Computed values

Q: What does rev-vdW-DF2//r²SCAN+rVV10 give for propane adsorbed on α-cristobalite SiO2(101) with 4.9 single silanols per nm² (coverage 0.61 per nm², intact) (remark: the same calculation in r2SCAN+rVV10 missed its lab check)?
A: The energy of adsorption, negative when adsorption is favorable is -0.27 eV.

Task: estimate the ωB97M-V//r²SCAN+rVV10 result for NF$_3$ on fluorinated monoclinic ZrO$_2$($\bar{1}$11) with 18.0 F/nm² (molecular adsorbate, areal density 0.75 nm⁻²) (remark: not checked against measurements; the surface is metastable, as it has a lower form).
Answer: energy of adsorption, negative when adsorption is favorable -0.33 eV

Q: What does HSE06-D3//r²SCAN+rVV10 give for ReF$_6$/hydroxylated α-Al$_2$O$_3$(0001), bridging OH density 15.3 nm⁻² (molecular adsorbate, areal density 0.73 nm⁻²) (remark: not checked against measurements; a bond of the surface opens)?
A: The energy of adsorption, negative when adsorption is favorable is -1.20 eV.

Task: estimate the optB88-vdW//rev-vdW-DF2 result for Mo(PF$_3$)$_6$ on Mo(110) (remark: the same calculation in rev-vdW-DF2 missed its lab check).
Answer: E$_{ad}$ (negative = bound) -0.65 eV and formation energy ΔE$_f$ with respect to solid molybdenum and gaseous HF, PH$_3$ and H$_2$ -13.05 eV

Q: What does ωB97M-V//r²SCAN+rVV10 give for SiCl$_2$ on a free-standing MoS$_2$ monolayer (molecular adsorbate, areal density 0.72 nm⁻²) (remark: not checked against measurements)?
A: The energy of adsorption, negative when adsorption is favorable is -0.45 eV.

Q: What does r²SCAN+rVV10 in VASP give for WF$_6$ on unpassivated, bare Al(111) (molecular adsorbate, areal density 0.91 nm⁻²) (remark: this method missed its lab check; partly dissociated, with a bond stretched by over 18%; at best metastable, as a reacted form is lower in r2SCAN+rVV10)?
A: The energy of adsorption, negative when adsorption is favorable is -1.41 eV.

Q: What does ωB97M-V//r²SCAN+rVV10 give for N2O adsorbed on bare rutile TiO2(110) (coverage 0.87 per nm², intact) (remark: depends on the slab's thickness)?
A: The energy of adsorption, negative when adsorption is favorable is -0.57 eV.

Task: estimate the ωB97M-V//r²SCAN+rVV10 result for Co(CO)3(NO) adsorbed on hydroxylated monoclinic HfO2(-111), with 2.3 terminal OH and 2.3 bridging OH per nm² (coverage 0.76 per nm², intact) (remark: not checked against measurements; a bond of the surface opens).
Answer: energy of adsorption, negative when adsorption is favorable -0.90 eV